ilmenite NaBiO3
functional: a fit to the RPA's screening (on r²SCAN's bands)
inverse range of the screening: 1.29 Å⁻¹

defect chalcopyrite HgGa2Te4 (I-4)
functional: a fit to the RPA's screening (on r²SCAN's bands)
inverse range of the screening: 1.15 Å⁻¹

monoclinic KH2PO3S (Cm)
functional: a fit to the RPA's screening (on r²SCAN's bands)
inverse range of the screening: 1.34 Å⁻¹

Cu2MgGeSe4 (Pmn21)
functional: a fit to the RPA's screening (on r²SCAN's bands)
inverse range of the screening: 1.19 Å⁻¹

LiHfON (I41md)
functional: a fit to the RPA's screening (on r²SCAN's bands)
inverse range of the screening: 1.41 Å⁻¹

monoclinic Bi2WO6 (C2/m)
functional: a fit to the RPA's screening (on r²SCAN's bands)
inverse range of the screening: 1.35 Å⁻¹

trigonal Y2ScN3 (P-3m1)
functional: a fit to the RPA's screening (on r²SCAN's bands)
inverse range of the screening: 1.42 Å⁻¹

monoclinic MgZn2Se3 (Cc)
functional: a fit to the RPA's screening (on r²SCAN's bands)
inverse range of the screening: 1.19 Å⁻¹

BiZrO4 (P-1)
functional: a fit to the RPA's screening (on r²SCAN's bands)
inverse range of the screening: 1.37 Å⁻¹

ZnAlAsS (Pmn21)
functional: a fit to the RPA's screening (on r²SCAN's bands)
inverse range of the screening: 1.22 Å⁻¹

orthorhombic Na3AlAs2 (Ibam)
functional: a fit to the RPA's screening (on r²SCAN's bands)
inverse range of the screening: 1.05 Å⁻¹

Cd2Nb2O7 (Fd-3m)
functional: a fit to the RPA's screening (on r²SCAN's bands)
inverse range of the screening: 1.38 Å⁻¹